Simulation summary

When trigonal Fr<sub>6</sub>Te<sub>2</sub>SeS (P3, trigonal) is calculated with PBEsol, the volume is 47 Å³/atom.